Relaxed structures from a DFT study of SiHCl2 adsorbed on Si-terminated tetragonal WSi2(112) precovered with 12.9 O per nm²

They can include metastable forms and reference structures, such as a clean host or a free molecule. Learned potentials proposed many of the starting structures, and made any amorphous part.

A slab (Cl2HO16Si61W24), relaxed in rev-vdW-DF2 with the first 48 atoms held:
104
Lattice="12.8777 0 0 -3.2607 9.6582 0 0 0 25" pbc="T T F"
Si 3.079 3.092 6
Si 9.518 3.092 6
Si -0.154 6.311 6
Si 6.285 6.311 6
Si 3.051 9.531 6
Si 9.49 9.531 6
Si 5.51 2.3 6.67
Si 11.949 2.3 6.67
Si 2.276 5.519 6.67
Si 8.715 5.519 6.67
Si -0.957 8.739 6.67
Si 5.482 8.739 6.67
W 1.479 1.485 7.322
W 7.918 1.485 7.322
W 4.685 4.705 7.322
W 11.124 4.705 7.322
W 1.451 7.924 7.322
W 7.89 7.924 7.322
Si 3.887 0.671 7.973
Si 10.326 0.671 7.973
Si 0.654 3.89 7.973
Si 7.093 3.89 7.973
Si 3.86 7.109 7.973
Si 10.299 7.109 7.973
Si 3.085 3.098 8.643
Si 9.524 3.098 8.643
Si -0.148 6.317 8.643
Si 6.29 6.317 8.643
Si 3.057 9.537 8.643
Si 9.496 9.537 8.643
W 5.493 2.283 9.294
W 11.932 2.283 9.294
W 2.26 5.503 9.294
W 8.699 5.503 9.294
W -0.973 8.722 9.294
W 5.465 8.722 9.294
Si 1.462 1.468 9.946
Si 7.901 1.468 9.946
Si 4.668 4.688 9.946
Si 11.107 4.688 9.946
Si 1.435 7.907 9.946
Si 7.874 7.907 9.946
Si 3.893 0.676 10.616
Si 10.332 0.676 10.616
Si 0.66 3.896 10.616
Si 7.099 3.896 10.616
Si 3.866 7.115 10.616
Si 10.304 7.115 10.616
W 9.524 3.082 11.184
W -0.158 6.328 11.184
W 6.281 6.326 11.225
W 3.067 9.529 11.182
W 9.494 9.536 11.208
W 3.106 3.124 11.252
Si 5.537 2.302 12.012
Si 2.145 5.482 12.046
Si 8.712 5.569 12.029
Si 11.847 2.221 12.061
Si 5.377 8.662 12.14
Si -0.983 8.838 12.059
Si 8.069 1.481 12.546
Si 4.91 4.638 12.496
Si 11.178 4.761 12.535
Si 1.568 7.954 12.539
Si 8.053 7.951 12.614
Si 1.656 1.593 12.682
W 7.251 3.85 13.14
W 10.418 7.123 13.133
W 4.047 0.682 13.171
W 0.519 3.863 13.182
W 10.322 0.54 13.253
W 3.78 6.946 13.253
O 6.03 0.635 14.435
O 9.158 3.868 14.484
O -0.506 7.075 14.519
O 12.352 0.559 14.705
Si -0.673 2.245 14.71
Si 6.928 5.661 14.748
O 3.199 5.848 14.748
Si 9.687 5.471 14.918
O 5.892 6.942 14.88
Si 0.067 8.66 14.945
Si 2.941 8.691 14.947
Si 6.677 2.178 14.981
Si 9.515 2.249 14.982
Si 5.835 8.652 14.997
Si 3.907 2.312 15.106
Si 2.033 4.655 15.051
Si -0.371 5.448 15.062
Si -2.856 8.775 15.077
O 8.251 5.956 15.711
O -1.328 9.174 15.732
O 10.955 2.486 15.818
O 2.932 3.437 15.762
O 1.513 8.423 15.803
O 4.37 8.797 15.807
O 8.089 1.968 15.854
O 5.335 2.538 15.921
O 11.032 5.302 15.881
O 0.926 5.347 16.114
Si 9.032 8.489 17.223
Cl 6.856 8.723 17.213
H 9.201 7.276 18.065
Cl -0.014 0.462 18.356

A slab (Cl2HO16Si61W24), relaxed in rev-vdW-DF2 with the first 48 atoms held:
104
Lattice="12.8777 0 0 -3.2607 9.6582 0 0 0 25" pbc="T T F"
Si 3.079 3.092 6
Si 9.518 3.092 6
Si -0.154 6.311 6
Si 6.285 6.311 6
Si 3.051 9.531 6
Si 9.49 9.531 6
Si 5.51 2.3 6.67
Si 11.949 2.3 6.67
Si 2.276 5.519 6.67
Si 8.715 5.519 6.67
Si -0.957 8.739 6.67
Si 5.482 8.739 6.67
W 1.479 1.485 7.322
W 7.918 1.485 7.322
W 4.685 4.705 7.322
W 11.124 4.705 7.322
W 1.451 7.924 7.322
W 7.89 7.924 7.322
Si 3.887 0.671 7.973
Si 10.326 0.671 7.973
Si 0.654 3.89 7.973
Si 7.093 3.89 7.973
Si 3.86 7.109 7.973
Si 10.299 7.109 7.973
Si 3.085 3.098 8.643
Si 9.524 3.098 8.643
Si -0.148 6.317 8.643
Si 6.29 6.317 8.643
Si 3.057 9.537 8.643
Si 9.496 9.537 8.643
W 5.493 2.283 9.294
W 11.932 2.283 9.294
W 2.26 5.503 9.294
W 8.699 5.503 9.294
W -0.973 8.722 9.294
W 5.465 8.722 9.294
Si 1.462 1.468 9.946
Si 7.901 1.468 9.946
Si 4.668 4.688 9.946
Si 11.107 4.688 9.946
Si 1.435 7.907 9.946
Si 7.874 7.907 9.946
Si 3.893 0.676 10.616
Si 10.332 0.676 10.616
Si 0.66 3.896 10.616
Si 7.099 3.896 10.616
Si 3.866 7.115 10.616
Si 10.304 7.115 10.616
W 9.524 3.084 11.184
W -0.157 6.324 11.191
W 6.274 6.331 11.211
W 3.068 9.523 11.181
W 9.497 9.537 11.216
W 3.104 3.123 11.251
Si 5.541 2.301 12.021
Si 8.68 5.567 12.036
Si -0.964 8.82 12.048
Si 11.849 2.216 12.064
Si 2.154 5.485 12.052
Si 5.38 8.686 12.081
Si 8.052 1.504 12.55
Si 4.924 4.636 12.517
Si 11.169 4.748 12.54
Si 1.591 7.947 12.55
Si 8.03 7.947 12.602
Si 1.649 1.591 12.658
W 10.414 7.122 13.115
W 10.314 0.55 13.244
W 4.048 0.671 13.171
W 7.225 3.85 13.156
W 0.515 3.869 13.178
W 3.836 6.958 13.265
O 6.006 0.622 14.44
O 9.134 3.87 14.475
O -0.518 7.085 14.542
Si -0.723 2.26 14.705
O 5.842 6.93 14.71
Si 5.659 8.595 14.732
Si -2.708 8.943 14.727
O 12.321 0.539 14.829
O 3.205 5.835 14.751
Si 9.636 5.481 14.922
Si 0.079 8.656 14.949
Si 6.656 2.172 14.984
Si 9.487 2.256 14.987
Si 2.024 4.663 15.045
Si 2.937 8.687 14.979
Si 3.882 2.297 15.091
Si -0.391 5.447 15.066
Si 6.723 5.492 15.167
O 2.898 3.416 15.744
O 8.26 5.977 15.695
O -1.377 9.226 15.68
O 10.926 2.495 15.825
O 1.503 8.412 15.828
O 4.379 8.82 15.811
O 8.068 1.958 15.85
O 5.3 2.514 15.924
O 11.009 5.297 15.85
O 0.913 5.343 16.11
Si 5.813 5.223 17.352
H 4.386 4.86 17.543
Cl 6.064 7.131 18.148
Cl 6.992 3.931 18.443

A slab (Cl2HO16Si61W24), relaxed in rev-vdW-DF2 with the first 48 atoms held:
104
Lattice="12.8777 0 0 -3.2607 9.6582 0 0 0 25" pbc="T T F"
Si 3.079 3.092 6
Si 9.518 3.092 6
Si -0.154 6.311 6
Si 6.285 6.311 6
Si 3.051 9.531 6
Si 9.49 9.531 6
Si 5.51 2.3 6.67
Si 11.949 2.3 6.67
Si 2.276 5.519 6.67
Si 8.715 5.519 6.67
Si -0.957 8.739 6.67
Si 5.482 8.739 6.67
W 1.479 1.485 7.322
W 7.918 1.485 7.322
W 4.685 4.705 7.322
W 11.124 4.705 7.322
W 1.451 7.924 7.322
W 7.89 7.924 7.322
Si 3.887 0.671 7.973
Si 10.326 0.671 7.973
Si 0.654 3.89 7.973
Si 7.093 3.89 7.973
Si 3.86 7.109 7.973
Si 10.299 7.109 7.973
Si 3.085 3.098 8.643
Si 9.524 3.098 8.643
Si -0.148 6.317 8.643
Si 6.29 6.317 8.643
Si 3.057 9.537 8.643
Si 9.496 9.537 8.643
W 5.493 2.283 9.294
W 11.932 2.283 9.294
W 2.26 5.503 9.294
W 8.699 5.503 9.294
W -0.973 8.722 9.294
W 5.465 8.722 9.294
Si 1.462 1.468 9.946
Si 7.901 1.468 9.946
Si 4.668 4.688 9.946
Si 11.107 4.688 9.946
Si 1.435 7.907 9.946
Si 7.874 7.907 9.946
Si 3.893 0.676 10.616
Si 10.332 0.676 10.616
Si 0.66 3.896 10.616
Si 7.099 3.896 10.616
Si 3.866 7.115 10.616
Si 10.304 7.115 10.616
W 3.065 3.105 11.211
W 9.538 3.072 11.225
W -0.144 6.302 11.215
W 6.28 6.319 11.228
W 3.05 9.52 11.2
W 9.48 9.532 11.218
Si 5.477 2.331 12.001
Si 2.213 5.462 11.98
Si 8.696 5.538 12.027
Si -1.004 8.771 12.003
Si 11.901 2.206 12.087
Si 5.383 8.696 12.05
Si 1.563 1.511 12.538
Si 4.782 4.741 12.549
Si 1.524 7.959 12.543
Si 8 1.51 12.552
Si 11.273 4.728 12.551
Si 7.98 7.964 12.59
W 3.956 0.683 13.126
W 7.156 3.872 13.126
W 3.817 7.054 13.243
W 10.347 7.109 13.163
W 10.27 0.6 13.313
W 0.719 3.8 13.296
O 5.808 0.659 14.491
Si 2.413 5.432 14.48
O 8.985 3.859 14.561
Si 6.734 5.722 14.626
O -0.732 7.27 14.552
Si 3.676 2.492 14.712
Si -0.819 5.641 14.746
O 5.591 6.941 14.799
Si 5.488 8.682 14.788
O 12.015 0.329 14.916
Si 6.382 2.246 14.919
O 2.632 3.771 14.862
Si 9.465 5.483 14.91
Si 11.611 1.927 15.038
O -0.008 2.913 14.99
Si 2.811 8.695 14.999
Si -0.083 8.834 14.972
Si 9.175 2.238 15.12
O 0.795 5.34 15.053
Si 9.872 8.674 15.207
O 4.968 2.772 15.704
O 8.023 6.014 15.652
O -1.505 9.293 15.737
O 1.337 8.458 15.826
O 7.714 2.03 15.903
O 10.881 5.266 15.86
O 4.223 8.902 15.89
O 10.475 2.314 16.185
Cl 6.835 8.548 17.315
Si 8.929 8.223 17.356
H 9.127 6.935 18.071
Cl 0.02 0.073 18.591
